Si(100)-(2×1), with one Cl on each dimer atom, reaction Cl* + GeH4 → H* + GeH3Cl, 1.18 nm² cell, gas at 10 Pa by transition-state theory on rev-vdW-DF2//r2SCAN+rVV10 (remark: this method missed its lab check on sticking probabilities) -> log10 of net reaction events per site per second at 150 °C, disregarding competing reactions -15.5, log10 of net reaction events per site per second at 250 °C, disregarding competing reactions -12.2, log10 of net reaction events per site per second at 350 °C, disregarding competing reactions -9.9, log10 of net reaction events per site per second at 450 °C, disregarding competing reactions -8.3
Al substitutional at the Ga site of freestanding single-layer GaTe by r2SCAN+rVV10 (remark: a lower bound, as the guest's own compounds aren't counted; not checked against measurements) -> ΔE$_{f}$, neutral charge state, Ga-rich, Al supplied by fcc Al -0.11 eV, ΔE$_{f}$, neutral charge state, Te-rich, Al supplied by fcc Al -0.83 eV
cubic Sc2O3 (space group Ia-3), N on O's site next to a vacancy of O, charge -1 by r²SCAN (remark: such values missed their lab check, which had only other elements) -> defect-induced change in the 2p binding energy of one scandium atom 1.6 Å from the center of the defect (initial-state model, relative to the perfect crystal) -0.76 eV, defect-induced change in the 2p binding energy of one scandium atom 1.7 Å from the center of the defect (initial-state model, relative to the perfect crystal) -1.06 eV, defect-induced change in the 2p binding energy of one scandium atom 2.8 Å from the center of the defect (initial-state model, relative to the perfect crystal) -0.66 eV, initial-state Sc 2p core-level binding-energy shift relative to the perfect crystal (single atom 3.0 Å from the defect center, lower value of the 2 inequivalent sites at that distance) -0.68 eV, initial-state ΔE$_{B}$(Sc 2p) w.r.t. perfect crystal (one atom at r = 3.0 Å from defect center, higher-valued of 2 site types at this r) -0.59 eV, defect-induced change in the 2p binding energy of one scandium atom 3.2 Å from the center of the defect (initial-state model, relative to the perfect crystal) -0.42 eV
gas-phase reaction Si(iPr)Cl3 → SiHCl3 + propene by CCSD(T)//PBE0-D3(BJ) (remark: not checked against measurements) -> one-step enthalpic barrier at 298 K 348.7 kJ mol⁻¹